DFT results

optB88-vdW gives A15 Ti₃Ir a net magnetic moment μ of 0.00 Bohr magnetons per atom.
optB86b-vdW gives V (Im-3m) a C33 of 276 GPa, a C44 of 15.4 GPa and a C66 of 15.4 GPa. As measured, it has a C44 of 43.2 GPa (bcc, 298 K).